According to evGW0@r2SCAN, MgZrIrTl (No. 216) (in the MgZrIrAl lattice) has a calculated E_g^dir of 1.484 eV.

At the HSEsol level, Ga2Al2BP5 (No. 160) shows a calculated E_g^dir of 1.612 eV.

According to rMS-RPBEl, SrMg5Sb4 (P-3m1) has a calculated E_g^dir of 1.403 eV.

According to DSH, AsSI (No. 12) has a calculated E_g^dir of 2.252 eV.

At the DFT-PBEsol level, CdSe (No. 160) (ε_[1-100] = -3%, uniaxial) shows a calculated E_g^dir of 0.436 eV. Measurements on unstrained CdSe (hexagonal, P63mc) find a band gap of 1.74 eV.

At the DFT-HSE06 level, Zn3S2Te (No. 156) shows a calculated E_g^dir of 1.261 eV.

According to HISS, Na2CdSnS4 (No. 82) has a calculated E_g^dir of 3.507 eV.

At the GW (G0W0@r2SCAN) level, ScNaTe2 (No. 164) shows a calculated E_g^dir of 2.553 eV.

At the DD-PBE0 level, La4N2S3 (No. 15) (ε_[010] = +3%, uniaxial) shows a calculated E_g^dir of 2.798 eV.

According to DFT-HSE06, Mg4Se3Te (No. 8) (ε_[010] = -0.5%, uniaxial) has a calculated E_g^dir of 2.892 eV.

According to HISS+SOC, Ti2HgCl4 (No. 12) (external pressure of 1 GPa) has a calculated E_g^dir of 0.967 eV.

According to B1WC, K2PtP2 (No. 63) has a calculated E_g^dir of 1.710 eV.

At the DFT-HSE06 level, Al4CO4 (No. 36) (+2.25% axial strain along [001] at fixed cross-section) shows a calculated E_g^dir of 5.125 eV, a ΔE vs. the undeformed cell of 4.292 meV per atom and a σ (uniaxial, tension positive) of 4.926 GPa.

According to AM05+U, MgGa2SnAs4 (I-42m) has a calculated E_g^dir of 0.343 eV.

At the DFT-HSE06 level, MgWN2 (No. 186) shows a calculated E_g^dir of 1.987 eV and a harmonic mean of the directional hole effective masses of 0.536 m₀.

At the DD-r2SCANH level, NaLi3TiS4 (No. 215) shows a calculated E_g^dir of 5.131 eV.